{"compound": "AgInS2", "space_group": "P-4m2", "method": "CAM-B3LYP", "calculated bandgap [eV]": 4.1, "experimental value": "AgInS2 (phase not stated): band gap 1.9 eV"}
{"compound": "B5N4P", "space_group": "I-4", "method": "GGA-PBEsol", "bulk modulus [GPa]": 310}
{"compound": "B1 ScN", "system": "+4.5% strain along the [111] axis, no transverse cell relaxation", "method": "PET-MAD-S 1.6 (machine-learned potential)", "lowest zone-centre optic mode frequency (negative when imaginary) [cm⁻¹]": 317.1}
{"compound": "Na3BiS4", "space_group": "I-42m", "method": "HSE", "volume per atom [Å3/atom]": 30}